{"formula": "Ca4ICl3F4", "sg": "P4mm", "xc": "r²SCAN+rVV10", "pressure dependence of the mean index of refraction d⟨n⟩/dP [10⁻³ per GPa]": 28.92, "maximum stress-optic constant C [per TPa]": 11.2, "maximum M_2 (longitudinal acoustic mode) [10⁻¹⁵ s³/kg]": 41.87, "maximum Brillouin figure of merit n⁷p²/(ρv) [10⁻⁹ m² s/kg]": 255.9}
{"formula": "LiGeBr3", "sg": "R-3", "xc": "r²SCAN+rVV10", "pressure dependence of the mean index of refraction d⟨n⟩/dP [10⁻³ per GPa]": 130.70, "maximum stress-optic constant C [per TPa]": 82.57, "maximum M_2 (longitudinal acoustic mode) [10⁻¹⁵ s³/kg]": 436.8, "maximum Brillouin figure of merit n⁷p²/(ρv) [10⁻⁹ m² s/kg]": 5357.7}
{"formula": "CsGa2I7", "sg": "C2", "xc": "r²SCAN+rVV10", "pressure dependence of the mean index of refraction d⟨n⟩/dP [10⁻³ per GPa]": 123.38, "maximum stress-optic constant C [per TPa]": 42.6, "maximum M_2 (longitudinal acoustic mode) [10⁻¹⁵ s³/kg]": 335.9, "maximum Brillouin figure of merit n⁷p²/(ρv) [10⁻⁹ m² s/kg]": 1255.8}
{"formula": "Pb4SBr6", "sg": "Cm", "xc": "r²SCAN+rVV10", "pressure dependence of the mean index of refraction d⟨n⟩/dP [10⁻³ per GPa]": 44.48, "maximum stress-optic constant C [per TPa]": 92.99, "maximum M_2 (longitudinal acoustic mode) [10⁻¹⁵ s³/kg]": 201.36, "maximum Brillouin figure of merit n⁷p²/(ρv) [10⁻⁹ m² s/kg]": 1159}
{"formula": "Ba5CdC12O12N12", "sg": "R-3", "xc": "r²SCAN+rVV10", "pressure dependence of the mean index of refraction d⟨n⟩/dP [10⁻³ per GPa]": 11.55, "maximum stress-optic constant C [per TPa]": 23.8, "maximum M_2 (longitudinal acoustic mode) [10⁻¹⁵ s³/kg]": 8.06, "maximum Brillouin figure of merit n⁷p²/(ρv) [10⁻⁹ m² s/kg]": 266.9}
{"formula": "RbCuBr2", "sg": "P4_2/m", "xc": "r²SCAN+rVV10", "pressure dependence of the mean index of refraction d⟨n⟩/dP [10⁻³ per GPa]": 42.00, "maximum stress-optic constant C [per TPa]": 18.6, "maximum M_2 (longitudinal acoustic mode) [10⁻¹⁵ s³/kg]": 38.13, "maximum Brillouin figure of merit n⁷p²/(ρv) [10⁻⁹ m² s/kg]": 273.8}
{"formula": "TlReO4", "sg": "I4_1/a", "xc": "r²SCAN+rVV10", "pressure dependence of the mean index of refraction d⟨n⟩/dP [10⁻³ per GPa]": 47.68, "maximum M_2 (longitudinal acoustic mode) [10⁻¹⁵ s³/kg]": 128.4, "maximum Brillouin figure of merit n⁷p²/(ρv) [10⁻⁹ m² s/kg]": 1202.9}
{"formula": "BeHI", "sg": "P2_12_12_1", "xc": "r²SCAN+rVV10", "pressure dependence of the mean index of refraction d⟨n⟩/dP [10⁻³ per GPa]": 41.18, "maximum stress-optic constant C [per TPa]": 17.56, "maximum M_2 (longitudinal acoustic mode) [10⁻¹⁵ s³/kg]": 48.24, "maximum Brillouin figure of merit n⁷p²/(ρv) [10⁻⁹ m² s/kg]": 851}
{"formula": "CsRbTe", "sg": "P4/nmm", "xc": "r²SCAN+rVV10", "pressure dependence of the mean index of refraction d⟨n⟩/dP [10⁻³ per GPa]": 28.86, "maximum stress-optic constant C [per TPa]": 16.9, "maximum M_2 (longitudinal acoustic mode) [10⁻¹⁵ s³/kg]": 19, "maximum Brillouin figure of merit n⁷p²/(ρv) [10⁻⁹ m² s/kg]": 178}
{"formula": "CsGaH3", "sg": "C2/m", "xc": "DFT (r2SCAN)", "pressure dependence of the mean index of refraction d⟨n⟩/dP [10⁻³ per GPa]": 66.57, "maximum Brillouin figure of merit n⁷p²/(ρv) [10⁻⁹ m² s/kg]": 410.1}
{"formula": "NaAgO", "sg": "I4/mmm", "xc": "r²SCAN+rVV10", "pressure dependence of the mean index of refraction d⟨n⟩/dP [10⁻³ per GPa]": 13.44, "maximum stress-optic constant C [per TPa]": 17.9, "maximum M_2 (longitudinal acoustic mode) [10⁻¹⁵ s³/kg]": 11.29, "maximum Brillouin figure of merit n⁷p²/(ρv) [10⁻⁹ m² s/kg]": 395.2}
{"formula": "CsBr2Cl", "sg": "Pmn21", "xc": "r²SCAN+rVV10", "pressure dependence of the mean index of refraction d⟨n⟩/dP [10⁻³ per GPa]": 63.22, "maximum M_2 (longitudinal acoustic mode) [10⁻¹⁵ s³/kg]": 189.6, "maximum Brillouin figure of merit n⁷p²/(ρv) [10⁻⁹ m² s/kg]": 1908.9}
{"formula": "Cs2PdSe2", "sg": "Immm", "xc": "r²SCAN+rVV10", "pressure dependence of the mean index of refraction d⟨n⟩/dP [10⁻³ per GPa]": 20.36, "maximum M_2 (longitudinal acoustic mode) [10⁻¹⁵ s³/kg]": 72.69, "maximum Brillouin figure of merit n⁷p²/(ρv) [10⁻⁹ m² s/kg]": 939}
{"formula": "BaNH", "sg": "I4mm", "xc": "r²SCAN+rVV10", "pressure dependence of the mean index of refraction d⟨n⟩/dP [10⁻³ per GPa]": 6.30, "maximum stress-optic constant C [per TPa]": 13.91, "maximum M_2 (longitudinal acoustic mode) [10⁻¹⁵ s³/kg]": 11.52, "maximum Brillouin figure of merit n⁷p²/(ρv) [10⁻⁹ m² s/kg]": 154}
{"formula": "PbF2", "sg": "Fm-3m", "xc": "r²SCAN+rVV10", "pressure dependence of the mean index of refraction d⟨n⟩/dP [10⁻³ per GPa]": 4.02, "maximum stress-optic constant C [per TPa]": 9.5, "maximum M_2 (longitudinal acoustic mode) [10⁻¹⁵ s³/kg]": 2.30, "maximum Brillouin figure of merit n⁷p²/(ρv) [10⁻⁹ m² s/kg]": 58.0}
{"formula": "LuZn2SbO6", "sg": "R3", "xc": "DFT (r2SCAN)", "pressure dependence of the mean index of refraction d⟨n⟩/dP [10⁻³ per GPa]": -1.66, "maximum stress-optic constant C [per TPa]": 5.22, "maximum M_2 (longitudinal acoustic mode) [10⁻¹⁵ s³/kg]": 1.50, "maximum Brillouin figure of merit n⁷p²/(ρv) [10⁻⁹ m² s/kg]": 20.6}
{"formula": "KBr3", "sg": "Pnnm", "xc": "r²SCAN+rVV10", "pressure dependence of the mean index of refraction d⟨n⟩/dP [10⁻³ per GPa]": 78.29, "maximum M_2 (longitudinal acoustic mode) [10⁻¹⁵ s³/kg]": 279.1, "maximum Brillouin figure of merit n⁷p²/(ρv) [10⁻⁹ m² s/kg]": 2573.6}
{"formula": "Na3BiO4", "sg": "P2/c", "xc": "DFT (r2SCAN)", "pressure dependence of the mean index of refraction d⟨n⟩/dP [10⁻³ per GPa]": -0.94, "maximum stress-optic constant C [per TPa]": 6.62, "maximum M_2 (longitudinal acoustic mode) [10⁻¹⁵ s³/kg]": 3.50, "maximum Brillouin figure of merit n⁷p²/(ρv) [10⁻⁹ m² s/kg]": 11.5}
{"formula": "CsNO3", "sg": "Pmmn", "xc": "r²SCAN+rVV10", "pressure dependence of the mean index of refraction d⟨n⟩/dP [10⁻³ per GPa]": 22.16, "maximum stress-optic constant C [per TPa]": 11.6, "maximum M_2 (longitudinal acoustic mode) [10⁻¹⁵ s³/kg]": 17.42, "maximum Brillouin figure of merit n⁷p²/(ρv) [10⁻⁹ m² s/kg]": 223.6}
{"formula": "Si2O3F2", "sg": "Cc", "xc": "r²SCAN+rVV10", "pressure dependence of the mean index of refraction d⟨n⟩/dP [10⁻³ per GPa]": 22.27, "maximum stress-optic constant C [per TPa]": 7.4, "maximum M_2 (longitudinal acoustic mode) [10⁻¹⁵ s³/kg]": 10.96, "maximum Brillouin figure of merit n⁷p²/(ρv) [10⁻⁹ m² s/kg]": 130.8}
{"formula": "Rb2PtH4", "sg": "I4/mmm", "xc": "DFT (r2SCAN)", "pressure dependence of the mean index of refraction d⟨n⟩/dP [10⁻³ per GPa]": 26.22, "maximum stress-optic constant C [per TPa]": 10.97, "maximum M_2 (longitudinal acoustic mode) [10⁻¹⁵ s³/kg]": 16.1}
{"formula": "HgZnCr2O8", "sg": "C2/m", "xc": "r²SCAN+rVV10", "pressure dependence of the mean index of refraction d⟨n⟩/dP [10⁻³ per GPa]": 14.22, "maximum stress-optic constant C [per TPa]": 52.41, "maximum M_2 (longitudinal acoustic mode) [10⁻¹⁵ s³/kg]": 36.79, "maximum Brillouin figure of merit n⁷p²/(ρv) [10⁻⁹ m² s/kg]": 1072}
{"formula": "K4PN3", "sg": "R3", "xc": "r²SCAN+rVV10", "pressure dependence of the mean index of refraction d⟨n⟩/dP [10⁻³ per GPa]": 2.31, "maximum stress-optic constant C [per TPa]": 15.1, "maximum M_2 (longitudinal acoustic mode) [10⁻¹⁵ s³/kg]": 1.30, "maximum Brillouin figure of merit n⁷p²/(ρv) [10⁻⁹ m² s/kg]": 76.1}
{"formula": "PbFCl-type CaHCl", "sg": "P4/nmm", "xc": "r²SCAN+rVV10", "pressure dependence of the mean index of refraction d⟨n⟩/dP [10⁻³ per GPa]": 10.40, "maximum stress-optic constant C [per TPa]": 3.48, "maximum M_2 (longitudinal acoustic mode) [10⁻¹⁵ s³/kg]": 7.20}
{"formula": "KHBr2", "sg": "I4/mcm", "xc": "r²SCAN+rVV10", "pressure dependence of the mean index of refraction d⟨n⟩/dP [10⁻³ per GPa]": 34.59, "maximum stress-optic constant C [per TPa]": 19.6, "maximum M_2 (longitudinal acoustic mode) [10⁻¹⁵ s³/kg]": 25.01, "maximum Brillouin figure of merit n⁷p²/(ρv) [10⁻⁹ m² s/kg]": 393.9}
{"formula": "RbScSn2O6", "sg": "C2/m", "xc": "DFT (r2SCAN)", "pressure dependence of the mean index of refraction d⟨n⟩/dP [10⁻³ per GPa]": 3.70, "maximum stress-optic constant C [per TPa]": 12.8, "maximum M_2 (longitudinal acoustic mode) [10⁻¹⁵ s³/kg]": 2.07, "maximum Brillouin figure of merit n⁷p²/(ρv) [10⁻⁹ m² s/kg]": 60.2}
{"formula": "KAg2PS4", "sg": "I-42m", "xc": "r²SCAN+rVV10", "pressure dependence of the mean index of refraction d⟨n⟩/dP [10⁻³ per GPa]": 20.73, "maximum stress-optic constant C [per TPa]": 39.64, "maximum M_2 (longitudinal acoustic mode) [10⁻¹⁵ s³/kg]": 37, "maximum Brillouin figure of merit n⁷p²/(ρv) [10⁻⁹ m² s/kg]": 997.7}
{"formula": "Mg2ScSbO6", "sg": "R3", "xc": "DFT (r2SCAN)", "pressure dependence of the mean index of refraction d⟨n⟩/dP [10⁻³ per GPa]": -1.27, "maximum stress-optic constant C [per TPa]": 3.54, "maximum M_2 (longitudinal acoustic mode) [10⁻¹⁵ s³/kg]": 0.67, "maximum Brillouin figure of merit n⁷p²/(ρv) [10⁻⁹ m² s/kg]": 6.0}